LDA predicts that C₃H₃BrN₂S₃ (space group P2₁/m) (remark: doubtful: it includes the strain energy of another functional's geometry) has an energy of formation of 0.04 eV per atom. r²SCAN+rVV10 gives SrCaCo4As4 (space group I422) an energy of formation of -0.30 eV per atom. r²SCAN+D3(BJ) gives TiPt₃Se₆Te₂ (space group P3m1) an energy of formation of -0.62 eV per atom. Experimentally, Li3PO4 (phase not stated) has a formation enthalpy of -2095.8 kJ/mol (298.15 K). r²SCAN-L predicts that Li₃PO₄ (trilithium phosphate) (space group I-42m) has an energy of formation of -2.48 eV per atom. rMS-RPBEl predicts that GaSnBi2 (space group Fm-3m) has an energy of formation of 0.11 eV per atom. HSE06 predicts that TaMo₂Si₂C₅ (space group P3m1) (remark: doubtful: it includes the strain energy of another functional's geometry) has an energy of formation of 0.18 eV per atom. rev-vdW-DF2 gives Sn₂TiSe₃Te₃ (space group P3m1) an energy of formation of -0.41 eV per atom. r2SCAN predicts that Ti5Ir (space group C2/m) has an energy of formation of -0.38 eV per atom. AM05 gives WPtNi₆ intermetallic (space group P4/mmm) (remark: doubtful: it includes the strain energy of another functional's geometry) an energy of formation of -0.10 eV per atom. LDA predicts that MgCePd2P2 (space group P-3m1) has an energy of formation of -1.01 eV per atom. revTPSS gives Ba₂P₂O₇ (dibarium diphosphate) (space group C2/m) (remark: doubtful: it includes the strain energy of another functional's geometry) an energy of formation of -2.70 eV per atom. PBEsol gives MgSn2P2 (space group Cmc21) an energy of formation of -0.19 eV per atom. HSE06 gives Fe₅Sn intermetallic (space group P-3m1) (remark: doubtful: it includes the strain energy of another functional's geometry) an energy of formation of 0.05 eV per atom. PBEsol+D3(BJ) predicts that Ga3PAsSb (space group P3m1) (remark: doubtful: it includes the strain energy of another functional's geometry) has an energy of formation of -0.18 eV per atom. r2SCAN predicts that the barium strontium zirconium oxide BaSrZr₃O₈ (space group Cm) has an energy of formation of -3.55 eV per atom. PBEsol predicts that CaFe2O4-type NaTi₂O₄ has an energy of formation of -2.85 eV per atom. LAK gives AgRh2CoAl4 (space group R-3m) (remark: doubtful: it includes the strain energy of another functional's geometry) an energy of formation of -0.54 eV per atom. optPBE-vdW gives the strontium cobalt copper oxide Sr₂Co₂CuO₅ (space group Amm2) (remark: doubtful: it includes the strain energy of another functional's geometry) an energy of formation of -1.75 eV per atom. SevenNet-l3i5 (machine-learned potential) predicts that the calcium aluminum oxide Ca₂AlO₄ (space group I4/mmm) has an energy of formation of -2.72 eV per atom. HSE06 gives KSiO2H (space group Cmcm) (remark: doubtful: it relaxed to a cell whose proportions differ from the given one's by over 8%) an energy of formation of -1.50 eV per atom. PBEsol gives LaAlPAs (space group Cm) an energy of formation of -0.78 eV per atom. LDA gives AgPAsN (space group P1) (remark: doubtful: it includes the strain energy of another functional's geometry) an energy of formation of 0.04 eV per atom. LDA gives the silver rhenium fluoride Ag₂ReF₆ (space group P-3m1) (remark: doubtful: it includes the strain energy of another functional's geometry) an energy of formation of -1.56 eV per atom. As measured, SiC (F-43m) has a formation enthalpy of -65.3 kJ/mol (β, cubic, 298 K). r2SCAN predicts that 3C-silicon carbide (space group F-43m) has an energy of formation of -0.36 eV per atom.